Computed values

Compound	Case	Theory	Remark	Harmonic wavenumber [1/cm]
otherwise H-passivated (110) surface of Si	band of the antisymmetric Si-Cl stretch of Cl bonded to Si (one mode per cell) at the reacting site after the step SiHCl3(g) → SiHCl2* + Cl* (at two bonded surface atoms (bare Si and bare Si)), A_cell = 1.3 nm²	rev-vdW-DF2	the product may have lower forms	537
(-111) facet of monoclinic HfO2 hydroxylated to 2.3 terminal and 2.3 bridging OH sites per nm²	band of the O-H stretch of OH bonded to Hf (one mode per cell) at the reacting site after the step Mo(CO)6 → Mo(CO)5* + CO, A_cell = 1.3 nm²	rev-vdW-DF2	such values missed their lab check in r2SCAN+rVV10; the product may have lower forms	3676
low quartz (SiO2)	Hf-C pair (Hf_{Si}–C_{Si}), charge 0, C1 symmetry, local vibrational mode: the 3rd highest of 5, in a phonon gap	RPBE at r2SCAN's lattice	its lab check passed, but had no case like this; the structure may be metastable in r2SCAN	916
fluorinated α-Al2O3(0001), with 15.3 bridging F per nm²	band of the antisymmetric Al-F stretch of F bonded to two Al (mixed with the skeletal bend at Al bonded to three F and three O; the higher in wavenumber of 2 such; one mode per cell), 1.4 nm² cell	r2SCAN+rVV10	such values missed their lab check in r2SCAN+rVV10	584
beta-Si3N4	interstitial H atom, charge +1, C3 symmetry, local vibrational mode: the highest of 3, mainly a stretch of N-H	PBEsol at r2SCAN's lattice	rough, as the stretch pulls hard on its neighbours	2099